Simulation summary

We ran PBE on the (0001) surface of Co3Ir (P63/mmc) (8.2 Å film) and found that its magnetic moment is 1.44 μ_B/atom.
We ran PBEsol on Y2InGaO6 (R3) and found that its theoretical density is 5.983 g cm⁻³, its average nearest-neighbor distance ⟨dNN⟩ is 2.077 Å, its lattice parameter along the a axis is 5.494 Å, its c-axis lattice parameter is 14.60 Å, its average distance from In to its 6 nearest neighbors is 2.224 Å and its average distance from Ga to its 6 nearest neighbors is 2.042 Å.
When a 2D slab of Bi3SbSeTe5 (Pm) (2 monolayers) is calculated with PBE+D3(BJ) (remark: doubtful), the E_vac − E_VBM is 4.86 eV.
We ran PBE on SrZrAl2Ge2 (Imm2) and found that its electronic density of states near the Fermi level (within about 0.2 eV) is 0.265 states/eV per atom.
We ran PBE+D3 on a 2D slab of Bi3SbS3Te3 (Pm) (number of layers: 1) (remark: doubtful) and found that its electron affinity χ is 4.67 eV.
When the hafnium tungsten niobium oxide HfW2NbO8 (P2/m) is calculated with PBEsol, the lattice parameter along the a axis is 4.920 Å, the unit-cell parameter b is 2.879 Å and the c-axis lattice parameter is 9.834 Å.
We ran PBE on a substitutional Si impurity at the As site in silver orthoarsenate (Ag3AsO4) (P-43n) (1 of 4 replaced) and found that its lattice parameter along the a axis is 6.178 Å, its average distance from the dopant site to its 4 nearest neighbors is 1.665 Å and its relative change in volume per atom is -2.555 %.
We ran PBEsol on the Sn2SiGe3 (010) surface (Cm) (4.2 Å layer with hydrogen surface passivation) and found that its γ (relative to bulk and molecular H2) is 0.345 J/m2.
When a film with its surfaces parallel to the (101) planes of copper(II) oxide (CuO) (t ≈ 8 Å, outermost O atoms replaced with S) is calculated with PBE+U (remark: doubtful), the work function φ is 5.47 eV.
When a neutral Se antisite on the Sb site (site 2 of 4) in ordered Sb2Te2.5Se0.5 (P1) (calculated in a cell of 30 atoms) is calculated with LDA (remark: doubtful), the net magnetic moment of the simulation cell (spin only) is 0.034 μB and the largest local magnetic moment (spin contribution) is 0.006 μB.
We ran r2SCAN+rVV10 on a substitutional Sb impurity at the Ge site (site 3 of 11) in Ge11Si (P1) (1 of 22 replaced) and found that its calculated maximum gap around the Fermi energy is 0.223 eV and its calculated HOMO-LUMO energy gap ΔEHL is 0.000 eV.
When the (100) face of lanthanum iridium germanide LaIrGe3 (I4mm) (film thickness 8.8 Å) is calculated with optB88-vdW, the work function φ is 4.17 eV.
We ran HSE06@PBE on Bi2Sb2Se3Te3 (Cm) and found that its calculated minimum direct band gap is 0.186 eV.
When the (010) surface of HfTiVN3 (Imm2) (8.7 Å film) is calculated with r2SCAN (remark: doubtful: it includes the strain energy of another functional's geometry), the E_surf is 1.62 J/m2.
When a 2D slab of 1T-titanium(IV) selenide (number of layers: 1) is calculated with PBE+rVV10L, the work function φ is 5.34 eV.
When the Mg-Li-Bi compound MgLiBi (F-43m) is calculated with PBEsol, the formation energy from the elements is -0.29 eV per atom.
We ran rVV10 on Hg2GeO4 (Fddd) and found that its calculated minimum direct band gap is 0.938 eV.
When a film with its surfaces parallel to the (001) planes of tritantalum pentanitride (Ta3N5) (t ≈ 10 Å, outermost Ta atoms replaced with Nb) is calculated with PBE, the electron affinity χ is 3.35 eV.
When the Ga3As2P (100) surface (I-4m2) (film thickness 10.0 Å) is calculated with r2SCAN, the average nearest-neighbor distance ⟨dNN⟩ is 2.391 Å, the film thickness (nucleus to nucleus) is 8.437 Å and the minimum interatomic distance is 2.328 Å.
When the scandium hafnium zirconium nitride ScHfZr2N (Cmc21) is calculated with PET-OMat-S (machine-learned potential), the bulk modulus is 103 GPa.
When Ag3SbO4 (P-43n) is calculated with r2SCAN, the average volume per atom is 15.4 Å³/atom.
When the yttrium aluminum nitride YAl4N5 (C2/m) is calculated with PET-OMat-S (machine-learned potential), the average volume per atom is 9.9 Å³/atom.
We ran PBE on a substitutional N impurity at the O site (next to 1 Cd, 1 Mg and 2 Zn) in magnesium cadmium zinc oxide MgCdZnO3 (Cmc21) (x_N = 16.7%) (remark: doubtful) and found that its largest local magnetic moment (spin contribution) is 0.492 μB.
We ran PBE on the (100) face of Fe-Ni compound FeNi4 (C2/m) (film thickness 10.8 Å) and found that its calculated electronic band gap is 0.00 eV.